Calculated properties

formula; symmetry; system; theory; result
Nb8Se3S; I4mm; -; r2SCAN+D3(BJ); enthalpy of formation -0.67 eV atom⁻¹
CsCl-type GdCu; -; -; r2SCAN; "electronic DOS in a window of about ±0.2 eV centered on the Fermi energy 0.897 states/eV per atom; average Fermi velocity 4.465 10⁵ m/s; spin polarization P close to the Fermi level 20.24 %; largest atomic spin magnetic moment 7.226 μB"
Sc4PdGa3; P4/mmm; neutral v_Sc center (14-fold site), supercell size: 32 atoms; HSE06; electronic DOS in a window of about ±0.4 eV centered on the Fermi energy 0.406 states/eV per atom
Ti2MnTe6; C2/m; -; TM; "electronic DOS in a window of about ±0.2 eV centered on the Fermi energy 0.458 states/eV per atom; spin polarization P close to the Fermi level 36.82 %; largest atomic spin magnetic moment 3.280 μB"
(001) PbBrI surface; Pnma; film 10.6 angstroms in thickness; r2SCAN; calculated band-gap energy 2.67 eV
PdPtCuAl; Fmmm; -; r2SCAN; bulk modulus B 195 GPa
NiNb2S4Se2; C2/m; ultrathin sheet, 1L nanosheet; PBEsol; electronic DOS in a window of about ±0.2 eV centered on the Fermi energy 0.191 states/eV per atom
MnCo4Ga3; Pmmm; -; optPBE-vdW; "electronic DOS in a window of about ±0.4 eV centered on the Fermi energy 0.621 states/eV per atom; spin polarization P close to the Fermi level 26.94 %; largest atomic spin magnetic moment 3.065 μB"